r2SCAN+rVV10 gives Er₄RuHg in F-43m a density of 11.13 g/cm³, an energy above competing phases of 12 meV/atom and a states at Fermi level of 0.68 per eV per atom.

HSE06 gives Ba₃As₂P in P-62m a theoretical least direct gap of 1.16 eV, a theoretical band gap with spin-orbit coupling of 0.93 eV, a density of 4.67 g/cm³ and an energy above competing phases of -4 meV/atom.

r2SCAN+rVV10 gives the (100) surface of CsSrAsTe3 in P21/c an adsorption energy of whole H2 in the try's functional of -0.08 eV.

r2SCAN+rVV10, against HSE06's band edges predicts that an interstitial Cu atom (Cuᵢ) in InSiTe₃ in P-31m has a defect's donor level, below the conduction-band bottom of 0.25 eV and a defect's deepest level, from the nearer band edge of 0.25 eV.